Simulation summary

DFT-r2SCAN gives Ce3V2N6 (I4/mmm) a bulk modulus of 174 GPa.
DFT-r2SCAN gives Ni2FeLuB2 (Cmmm, no. 65) a bulk modulus of 209 GPa.
DFT-r2SCAN predicts that CeB4 (P4/mbm) has a bulk modulus of 179 GPa.
DFT-r2SCAN predicts that GaInZn2O5 (P6_3/mmc, no. 194) has a bulk modulus of 172 GPa.
DFT-r2SCAN predicts that Ra9Pr4W11O48 (P1) has a bulk modulus of 68 GPa.
r²SCAN+rVV10 gives BeZnTe2 (P-4m2, no. 115) a bulk modulus of 56 GPa.
r²SCAN+rVV10 gives TlKI2 (Amm2, no. 38) a bulk modulus of 16 GPa.
r²SCAN+rVV10 gives HgAgTlTe2 (Pnma, no. 62) a bulk modulus of 33 GPa.
DFT-r2SCAN predicts that CsReF5 (C2/m) has a bulk modulus of 27 GPa.
DFT-r2SCAN gives Lu2CrFeSi4 (Amm2) (no spin) a bulk modulus of 126 GPa.
DFT-r2SCAN gives Sr2TlIn (Fm-3m) a bulk modulus of 29 GPa.
DFT-r2SCAN predicts that Cu3Ba2O4Br2 (I4/mmm, no. 139) has a bulk modulus of 56 GPa.
DFT-PBE gives diplatinum silicide (P-62m, no. 189) a bulk modulus of 202 GPa.
DFT-r2SCAN predicts that Sn2Au2La (P4/nmm, no. 129) has a bulk modulus of 86 GPa.
DFT-PBE predicts that Ga2Fe3Zr3Si (P-62m, no. 189) (treated as non-magnetic) has a bulk modulus of 155 GPa.
r²SCAN+rVV10 gives CdCsP (P2_13, no. 198) a bulk modulus of 34 GPa.